Within r2SCAN, LaPd4Te2 [P42/mnm] is found to have an ε″ (interband, 0.5 eV) of 17, an ε″ (interband, 0.75 eV) of 15, an ε″ (interband, 1 eV) of 23, an ε″ (interband, 1.25 eV) of 27, an ε″ (interband, 1.5 eV) of 22 and an ε″ (interband, 2 eV) of 17.
Within r2SCAN shifted to the HSE06 gap, calcium neptunium oxide (Ca2NpO5) [No. 15] is found to have a long-wavelength refractive index of 1.92, an ion-clamped dielectric constant of 3.69, a n(589 nm) of 1.96, a Δn (long-wavelength limit) of 0.109, a 589 nm birefringence of 0.110 and an Abbe number of 32.